Simulation summary

Q: What does DFT-r2SCAN give for a (10-10)-oriented Zr5ZnSn3 surface (#193)?
A: The work function φ is 4.36 eV.

Task: estimate the RPBE result for a (100)-oriented spinel CuCr2Te4 surface.
Answer: RPBE adsorption energy of H 0.16 eV, ΔE_ads(OH) at the RPBE level 0.32 eV and H adsorption energy minus OH adsorption energy (RPBE) -0.15 eV

Q: What does r2SCAN+rVV10 give for P (#12)?
A: The formation enthalpy is 0.17 eV/atom.
In experiments on P (red), the formation enthalpy is -18.4 kJ/mol (298 K, relative to white phosphorus).

Q: What does DFT-r2SCAN give for MnCo4Ge6 (#164)?
A: The formation enthalpy is 0.10 eV/atom.

Task: estimate the DFT-r2SCAN result for the (111) surface of Zr4CoCu (I422).
Answer: work function φ 3.76 eV

Task: estimate the r2SCAN+rVV10 result for RhPdB (P21/m).
Answer: volume 12.0 Å3/atom

Task: estimate the DFT-HSE06 result for Sc2MoO6 (#136).
Answer: calculated smallest direct band-gap energy Eg,dir 3.08 eV and calculated band gap in the presence of spin-orbit coupling 3.06 eV

Task: estimate the DFT-r2SCAN result for a (100)-oriented MgHgSi2As4 surface (#82).
Answer: surface energy 0.82 J/m²

Task: estimate the DFT-r2SCAN result for SmFe4Co (#187).
Answer: shear modulus 65 GPa and E-modulus 167 GPa

Q: What does r2SCAN+rVV10 give for a (013)-oriented La4Sb3O4 surface (#38)?
A: The surface energy is 0.79 J/m².

Q: What does DFT-r2SCAN give for Li3SbO4 (P2/c)?
A: The bulk elastic modulus is 98 GPa.

Q: What does DFT-r2SCAN give for N in an interstitial position (N(i)) in ordered Hf0.5Zr2.5C2 (#12)?
A: The E_bind (single N interstitial) is 4.69 eV, the relaxation volume of one N interstitial is -1.7 Å³ and the change in the cell's net magnetic moment due to a single nitrogen interstitial is 0.00 Bohr magnetons.

Q: What does DFT-r2SCAN give for ordered Mg0.75Hg0.25Te (#121)?
A: The bulk elastic modulus is 38 GPa.

Task: estimate the r2SCAN, against HSE06's band edges result for Ga on the Si site (Ga(Si)) in beta-SiC.
Answer: EA − EV 0.27 eV and depth ΔE of the deepest defect level from the closer of Ec and Ev 0.27 eV

Q: What does HSE06 with spin-orbit coupling give for Bi3TeSe3 (#11)?
A: The calculated energy band gap is 0.00 eV.

Task: estimate the the study of adsorption in HSE06 (starting from r2SCAN's structures) result for a (110)-oriented Sr3CdO4 surface (#221) (remark: at this coverage).
Answer: HSE06 ΔE_ads(H) -0.38 eV

Task: estimate the DFT-r2SCAN result for NaLa4Te5 (Immm).
Answer: calculated energy band gap 0.00 eV

Q: What does band alignment (HSE06, as a correction to r2SCAN+rVV10) give for the (010) surface of CuSi2P3 (Cc)?
A: The HSE06 driving force for photocatalytic H₂ evolution at pH 7 is -0.20 eV, the HSE06 driving force for water oxidation at pH 7 is -0.07 eV and the HSE06 limiting driving force for water splitting at pH 7 on the most stable surface is -0.20 eV.

Q: What does r2SCAN+rVV10 give for a (010)-oriented Al5As3S3 surface (#25) (remark: from the mean of two faces 1.0 eV apart)?
A: The electron affinity (semilocal DFT) is 4.04 eV and the ionization potential (semilocal DFT) is 5.91 eV.

Task: estimate the DFT-r2SCAN result for the (112) surface of Fe11Co5 (P4/mmm).
Answer: surface energy 2.86 J/m²

Q: What does DFT-r2SCAN give for a (10-10)-oriented Mg3Zr5C surface (#193)?
A: The surface energy is 1.25 J/m².

Q: What does r2SCAN+rVV10 give for MoAl15Bi8As8 (#5)?
A: The formation enthalpy is -0.17 eV/atom.

Task: estimate the RPBE result for a (120)-oriented ordered Zr0.5Ti0.5Si surface (#31).
Answer: RPBE adsorption energy of H -0.077 eV

Task: estimate the r2SCAN+rVV10 result for Au3SnP7 (P21/m).
Answer: total magnetic moment per atom 0.00 Bohr magnetons per atom

Q: What does r2SCAN+rVV10 give for Cu3InBi2 (#63)?
A: The calculated density is 10.00 g/cm³, the E_compound − E_competing phases is 110 meV/atom, the atomization energy per atom is 3.27 eV/atom and the total DOS at the Fermi energy is 0.30 per eV per atom.

Task: estimate the DFT-r2SCAN result for Li5TaO5 (#12).
Answer: formation enthalpy -2.53 eV/atom

Task: estimate the RPBE result for a (100)-oriented NaCl-type LaP surface.
Answer: RPBE adsorption energy of H 0.47 eV

Task: estimate the r2SCAN+rVV10 result for a (110)-oriented Ag2ZnSiTeS3 surface (#8) (remark: from the mean of two faces 0.7 eV apart; about 0.6 eV more on a face of like energy).
Answer: electron affinity (semilocal DFT) 4.27 eV and ionization potential (semilocal DFT) 5.30 eV

Q: What does DFT-r2SCAN give for a (150)-oriented Zr3BiN surface (#63)?
A: The surface energy is 1.22 J/m².

Task: estimate the DFT-r2SCAN result for a (100)-oriented La2Si3O9 surface (#15).
Answer: surface energy 0.49 J/m²

Task: estimate the the study of adsorption in the RPA (on RPBE's orbitals and structures) result for a (111)-oriented Pt6CuGa surface (#225).
Answer: ΔE_RPA(top − best non-top site) for CO -0.08 eV

Q: What does DFT-r2SCAN give for Mg2ZnO3 (#36)?
A: The calculated density is 3.80 g/cm³, the E_compound − E_competing phases is 72 meV/atom and the atomization energy per atom is 4.69 eV/atom.